Computed values

HSE06 hybrid DFT gives a two-dimensional crystal of PtSe2 (uniaxial strain of -2.4% in the sheet plane, transverse to the shortest primitive vector) an EA of 4.15 eV.
DFT (PBE) predicts that a two-dimensional crystal of ZrMo2O8 (under an in-plane biaxial strain of +1%) has an EA of 5.55 eV.
WC predicts that a sheet of Bi3GaSe3Te3 (on the lattice of Bi3SbSe3Te3) has an EA of 4.95 eV.
DFT (PBE) predicts that a two-dimensional crystal of BaSn3O4 (cell parameters taken from PbSn3O4) (remark: doubtful) has an EA of 1.26 eV.
PBEsol+U predicts that a two-dimensional crystal of WMoO6 (under an in-plane biaxial strain of +1.5%) (remark: doubtful) has an EA of 7.48 eV.
DFT (PBE) predicts that a two-dimensional crystal of BN has an EA of 1.25 eV.
revTPSS predicts that a two-dimensional crystal of GeSb2S4 (remark: doubtful) has an EA of 5.68 eV.
HSE06@PBE predicts that a sheet of As2Se3 (on the lattice of As2S3) has an EA of 3.49 eV.
HSE06+D3(BJ) predicts that a two-dimensional crystal of AsSbSTe2 (remark: doubtful: the k-points may have missed a band edge, or a crossing of bands) has an EA of 4.63 eV.
DFT (PBE) gives a two-dimensional crystal of CdTeMoO6 (under an in-plane biaxial strain of +0.5%) an EA of 4.60 eV.
PBE+D3(BJ) predicts that a sheet of MgCdCl4 (-2% uniaxial strain in its plane, at right angles to a shortest lattice vector) has an EA of 3.43 eV.
DFT (PBEsol) predicts that a two-dimensional crystal of Hf3ZrSe4Te4 (under an in-plane biaxial strain of +3%) (remark: doubtful) has an EA of 4.82 eV.